Simulation summary

Calculations on LaScBr<sub>4</sub>Cl<sub>2</sub> (space group Pm) (+1.5% uniaxial strain along [001]) with SCAN yield a m<sub>e</sub>* of 1.96 mₑ.
Calculations on ScV<sub>2</sub>Ru<sub>5</sub>B<sub>2</sub> (space group Cmmm) with DFT-PBE yield a maximum site-projected spin moment of 0.000 μB.
Calculations on Ge<sub>4</sub>Se<sub>3</sub>Te (space group Pm) with SCAN yield a theoretical direct band gap of 0.912 eV.
With DFT-PBE, we obtain for Cd2ZnS2Se (space group P3m1) (+1.5% biaxial strain in the (0001) plane) a theoretical E<sub>g</sub> of 0.76 eV.